Calculated properties

Rh3Pt in Pm-3m by r2SCAN meta-GGA => average Bader charge of Rh 0.10 e, average Bader charge of Pt -0.30 e
Ba2AlSi in Amm2 by r2SCAN meta-GGA => real part of the dielectric function at 633 nm 5.9, imaginary permittivity ε″ at 633 nm 12
Ti3TaN in Pm-3m by r2SCAN meta-GGA => ħω_p 4.37 eV, vF,rms 4.51 ×10⁵ m/s, electrical resistivity times electron MFP 11.9 ×10⁻¹⁶ Ω m²
Hf4NiCuP2 in Pm by r2SCAN meta-GGA => closest Ni–P contact distance 2.28 Å, closest Cu–P contact distance 2.31 Å, closest Hf–Ni contact distance 2.66 Å, closest Hf–P contact distance 2.66 Å
InGaP2S8 in P222 by HSE06 hybrid DFT => computed minimum vertical gap between the valence and conduction bands 3.64 eV, computed electronic band gap Eg with SOC included 3.64 eV
MgCuAu14 in P4/mmm by r2SCAN meta-GGA => ħω_p 7.37 eV, vF,rms 11.2 ×10⁵ m/s, electrical resistivity times electron MFP 10.5 ×10⁻¹⁶ Ω m², ħω_p,min 7.34 eV, largest principal plasma frequency 7.38 eV, resistivity × MFP along the best axis 10.4 ×10⁻¹⁶ Ω m²
Cr5P3 in I4/mcm by r2SCAN meta-GGA => density of electronic states at εF 0.71 per eV per atom
ZrNbMo in Imma by r2SCAN meta-GGA => hyperbolic bandwidth 0.00 eV, average interband dielectric loss factor ε″ over the 800–2500 nm band 49
Ca3In12Ga in P4/mmm by r2SCAN meta-GGA => density of electronic states at εF 0.38 per eV per atom
FeNi8Pd3 in Pm by r2SCAN meta-GGA => electric field gradient (EFG) Vzz at iron nuclei 1.47 ×10²¹ V/m², EFG asymmetry parameter η at the Fe site 0.83
ErCu2Si2 in I4/mmm by r2SCAN meta-GGA => electric field gradient (EFG) Vzz at copper nuclei -1.31 ×10²¹ V/m², EFG asymmetry parameter η at the Cu site 0.00, modulus of the copper nuclear quadrupole coupling e²Qq/h 6.95 MHz, maximum copper nuclear quadrupole resonance (NQR) frequency 3.48 MHz, electric field gradient (EFG) Vzz at silicon nuclei 0.98 ×10²¹ V/m², EFG asymmetry parameter η at the Si site 0.00
hafnium nitride iodide in Pmmn by r2SCAN+rVV10 => CB effective mass mn* within the layers 0.30 m_e, electron effective mass for density of states calculations 1.2 m_e, CB effective density of states at 300 K 3.4e+19 per cm³, energy separation to the next conduction band 1.53 eV, effective mass of a hole (m*h) 0.42 m_e, hole effective mass parallel to the layers 0.31 m_e